Computed values

At the HSE06 level, B1 ZnO (100) (outermost layer ZnO, subsurface ZnO, from the bulk band edges) shows an electron affinity (EA) of 3.28 eV. When ZnO (P63mc) is measured, the electron affinity is 4.5 eV. According to r2SCAN with HSE06 band edges, interstitial Y in Y2(CO3)3 [I213] (in the growth that favours it most) (remark: further charges may be stable) has a charge-state -3 formation energy (E_F at the VB maximum) of 26.07 eV. According to HSE06, Cu on Ga's site next to a vacancy of As in zinc-blende GaAs [F-43m] (remark: v_As can rearrange into a lower defect) has a complex binding energy (positive = bound) for Cu_Ga[0] + V_As[+1] → (Cu_Ga–V_As)[+1] of 1.64 eV and a complex binding energy (positive = bound) for Cu_Ga[-2] + V_As[+1] → (Cu_Ga–V_As)[-1] of 1.27 eV. At the r2SCAN+rVV10 with HSE06 band edges level, a Bi_i center in orthorhombic Bi2O2(TeO3) [Aem2] (in the growth regime where the defect forms most readily) (remark: further charges may be stable) shows a charge-state +3 formation energy (E_F at the VB maximum) of -2.35 eV, a charge-state +2 formation energy (E_F at the VB maximum) of 0.34 eV and a charge-state +1 formation energy (E_F at the VB maximum) of 1.28 eV. At the r²SCAN level, cubic Dy3InN (100) [Pm-3m] (outermost layer DyIn, subsurface Dy2N and, on the other side, outermost layer Dy2N, subsurface DyIn) shows an averaged surface energy E_surf of 1.22 J m-2 and a tensile surface stress averaged over both faces and all in-plane directions of 1.7 N/m. According to r²SCAN, monoclinic Ba2Hf3O8 (110) [C2/m] (outermost layer O, subsurface O and Ba, from the bulk band edges) has an ionization potential (IP) of 5.49 eV. According to r2SCAN+rVV10, monoclinic InTeS (010) [P21/c] (outermost layer InTe, subsurface 2 S, from the bulk band edges) has an ionization potential (IP) of 4.87 eV. According to r²SCAN, tetragonal Y2IrAgC (110) [P4/mmm] (outermost layer 2 Y, subsurface IrAgC and, on the other side, outermost layer IrAgC, subsurface 2 Y) has an averaged surface energy E_surf of 1.71 J m-2 and a tensile surface stress averaged over both faces and all in-plane directions of 1.0 N/m. According to HSE06, a La_Hg center in monoclinic Cu2HgGeSe2S2 [C2] has a (+1/0) donor level above the valence band of 0.76 eV and a (+1/0) donor level below the conduction band of 0.00 eV. According to r2SCAN+rVV10, monoclinic SrPd2Bi2 (010) [P21/m] (outermost layer SrPd2Bi2, subsurface SrPd2Bi2) has a change in distance of the outermost Sr atoms from the slab midplane on relaxation of -0.23 Å and a change in distance of the outermost Bi atoms from the slab midplane on relaxation of 0.30 Å. At the PBE0 level, a vacancy of N next to a vacancy of Si in Si2N2O [Cmc21] (remark: v_N–v_Si(-1) can rearrange into a lower defect; v_N–v_Si(-2) can rearrange into a lower defect; v_N–v_Si can rearrange into a lower defect) shows a (-1/-2) double acceptor level above the valence band of 3.51 eV. According to HSE06 on a learned potential's paths, Mg vacancy hopping in low-pressure Mg3BN3 (ion charge: 2, path: the easiest) has an activation energy for migration of 1.04 eV.